Calculated properties

CsKBe₂Br₆ in #8, (100)-plane biaxial strain: +0.75% by SevenNet-l3i5 (machine-learned potential) -> E_strained − E_unstrained 0.264 meV atom⁻¹, avg. in-plane stress (+ = tension) 0.158 GPa
NaSbSe₂ in #166, (11-20)-plane biaxial strain: -0.75% by PET-OMat-S (machine-learned potential) -> E_strained − E_unstrained 0.666 meV atom⁻¹, avg. in-plane stress (+ = tension) -0.554 GPa
SiGe₇ in #115, -2% uniaxial strain parallel to [110] by Tersoff (force field) -> E_strained − E_unstrained 3.203 meV atom⁻¹, longitudinal stress in uniaxial tension (+) or compression (−) -2.278 GPa
ZrGeO₄ in #65, (010)-plane biaxial strain: +0.8% by SevenNet-0 (machine-learned potential) -> E_strained − E_unstrained 2.459 meV atom⁻¹, avg. in-plane stress (+ = tension) 4.215 GPa
CdZn₂HgSeTe₃ in #8, (001)-plane biaxial strain: +2% by r²SCAN -> E_strained − E_unstrained 3.757 meV atom⁻¹, avg. in-plane stress (+ = tension) 0.977 GPa
h-MgO in #194, (11-20)-plane biaxial strain: -0.75% by GGA-PBEsol -> E_strained − E_unstrained 0.738 meV atom⁻¹, avg. in-plane stress (+ = tension) -1.391 GPa
AlGa2PAs2 in I-4m2, +3% uniaxial strain along [100] by LDA -> E_strained − E_unstrained 7.119 meV atom⁻¹, longitudinal stress in uniaxial tension (+) or compression (−) 3.500 GPa
Ba₃Sc₂ZrO₉ in #164, (11-20)-plane biaxial strain: +4.5% by MACE-MPA-0 (machine-learned potential) -> E_strained − E_unstrained 32.60 meV atom⁻¹, avg. in-plane stress (+ = tension) 7.174 GPa
CsKPdCl4 in Pmmm, -3% biaxial strain in the (001) plane by LDA -> E_strained − E_unstrained 6.503 meV atom⁻¹, avg. in-plane stress (+ = tension) -1.234 GPa
Hg₃SeTe₂ in #119, -2.25% [100] uniaxial strain, lateral dimensions fixed by HISS+SOC -> E_strained − E_unstrained 4.247 meV atom⁻¹, longitudinal stress in uniaxial tension (+) or compression (−) -1.863 GPa
wolframite-type InVO4 in P2/c, -1.5% biaxial strain in the (001) plane by r²SCAN -> E_strained − E_unstrained 4.568 meV atom⁻¹, avg. in-plane stress (+ = tension) -4.530 GPa
zinc-blende BeSe in F-43m, +2.4% biaxial strain in the (111) plane by GFN1-xTB (tight binding) -> E_strained − E_unstrained 13.04 meV atom⁻¹, avg. in-plane stress (+ = tension) 4.883 GPa